DFT results

formula, symmetry, case, method, remark, result
TiRu2Ga, Fm-3m, constrained to the TiCo2Ga lattice, PBEsol+DMFT, -, max. long-lived d moment (PM state) 0.083 μB; largest instantaneous d-shell moment m_inst 1.434 μB; quasiparticle mass enhancement 1.100
AlRuNi2C, P4/mmm, -, hybrid DFT (HSE06), -, min. optical phonon freq. at Γ (imag. as negative) 125.1 cm^-1
Cu2CoGaSe4, I-42m, -, MACE-MPA-0 (machine-learned potential), -, bulk elastic modulus 60 GPa
Rh3Ir, P63/mmc, constrained to the Rh3Co lattice, PBEsol+DMFT, -, max. long-lived d moment (PM state) 0.131 μB; largest instantaneous d-shell moment m_inst 1.298 μB; quasiparticle mass enhancement 1.151
BePbSn2As4, I-4, -, PET-MAD-S 1.6 (machine-learned potential), without LO-TO splitting, highest-frequency Γ mode without LO–TO splitting 433 cm^-1
W2Mo2Se3Te5, Cm, at a pressure of 4 GPa, B3PW91, -, computed VBM–CBM gap 1.42 eV
YAu3O6, C2/m, -, MACE-MPA-0+D3(BJ) (machine-learned potential), -, min. optical phonon freq. at Γ (imag. as negative) 85.77 cm^-1
Pd2AlGe, P21/c, -, DFT-PBEsol, -, E_f -0.65 eV per atom
TiCrIrZn, F-43m, "-3% uniaxial strain along [001], other dimensions held", DFT-PBEsol, -, total magnetic moment per atom 0.73 μB per atom
Sr3PbH2, Cmcm, -, DFT-PBEsol, -, average volume per atom 26.5 Å^3/atom
La2LiAuIn4, Amm2, -, hybrid DFT (HSE06), -, E_f -0.59 eV per atom
Cs2AuP, Cmcm, -, MS2, doubtful: the result may owe much to the strain of another method's geometry, computed min. direct gap 1.044 eV
Hf5Ru3, P4/mmm, constrained to the Ti5Ru3 lattice, DFT (r2SCAN), -, electronic density of states near the Fermi level (within about 0.2 eV) 0.521 states/eV per atom; modulus of rigidity (Hill average) 141.5 GPa; VRH Young's modulus 371.7 GPa; stiffness matrix element C11 557.6 GPa; stiffness matrix element C12 228.9 GPa; stiffness matrix element C13 240.1 GPa
BaSrScSbO6, R3, constrained to the BaSrScBiO6 lattice, DFT (r2SCAN), doubtful, harmonic mean of the directional hole effective masses 1.402 m₀
BaLa2O4, Cmcm, under uniaxial strain of +1.5% in the [100] direction, GW (G₀W₀@r2SCAN), -, computed min. direct gap 3.957 eV
Na2CdZnF6, Fm-3m, -, MN12-SX, -, computed min. direct gap 4.566 eV